Calculated properties

- monoclinic HfO2 (P21/c), interstitial Ni, charge +3, spin 1/2, about C1 symmetry, nucleus: Hf with 7 O at 2.02 to 2.23 Å and 1 Ni at 2.56 Å, 2.56 Å from the atom with the most spin: PBEsol on HSE06 geometries net spin on the atom (in its Voronoi cell) -0.003 electrons
- a-InGaZnO₄ (cooling rate 270 K/ps), In atom (bonded to 5 O and 1 H; to 6 O without the defect; 1.98 Å from the defect) at an O vacancy holding two H (charge 0; as two H on metals; the missing O was bonded to 2 In and 2 Ga; nearest metals Ga at 1.8 Å, In at 2.1 Å, Ga at 2.4 Å, In at 2.5 Å and In at 3.6 Å): LAK on r²SCAN geometries (remark: such values missed their lab check, which had only other elements; a learned potential made the glass; the sign means little, as η is near 1) quadrupole coupling C_Q of ¹¹⁵In -132 MHz
- oxygen-deficient Al-doped rutile TiO₂ (2 Ti-site Al and 1 O vacancy in 8 f.u.), lowest arrangement found, (110) film clamped to the lattice of IrO2, space group Cm, the ideal rutile cell's axes a ≤ b: PBEsol on r²SCAN+rVV10 geometries (remark: not checked against measurements) mean Born effective charge of O along a -2.58 e, mean Born effective charge of O along b -2.58 e, mean Born effective charge of O along c -2.75 e
- the gas-phase reaction CoBr2 + NH3 → CoBr(NH2) + HBr: ωB97M-V//PBE0-D3(BJ) (remark: not checked against measurements) reaction enthalpy at 298 K 114.3 kJ/mol, Gibbs energy of reaction at 298 K and 1 bar 108 kJ/mol, Gibbs energy of reaction at 500 K and 1 bar 103 kJ/mol, Gibbs energy of reaction at 700 K and 1 bar 97 kJ/mol
- amorphous Si3N4 with 4.3 NH2 and 4.3 NH per nm², reaction NH2* + tBuCOOH → O2CtBu* + NH3 (tBuCOOH = pivalic acid), 1.16 nm² cell, gas at 10 Pa: transition-state theory on rev-vdW-DF2//r²SCAN+rVV10 (remark: this method missed its lab check on sticking probabilities; its edge-sharing tetrahedra may be unusually reactive; one patch of a glass that a learned potential made; the slab has a lower form) Arrhenius activation energy of the reaction from the adsorbed state (250 °C) 0.83 eV, log10 of the rate constant of the reaction from the adsorbed state in s⁻¹ (250 °C) 5.2, log10 of the reverse rate constant in s⁻¹ (250 °C) 6.9, log10 of the reaction probability per collision (250 °C) -3.8
- Be/O co-substituted zinc-blende Al₀.₆₇Sc₀.₃₃N with cation-site Be and anion-site O fractions of 8.33% and 8.33% respectively, stress-free, one quasi-random Al28Sc16Be4N44O4 cell: LDA (remark: not checked against measurements) lattice constant a 4.470 Å
- scandium solute at the Σ11[11̄0](113) symmetrical tilt grain boundary in face-centered cubic iridium, substituting for Ir 2.3 Å from the boundary plane, one solute atom per 0.86 nm²: r2SCAN (remark: this method missed its lab check) segregation energy from a substitutional site in bulk Ir (negative if bound) 0.00 eV
- gaseous HfH2, name: hafnium dihydride: B2GP-PLYP-D3(BJ)//ωB97X-D3(BJ) (remark: not checked against measurements) vertical ionization energy 7.21 eV, adiabatic ionization energy 6.96 eV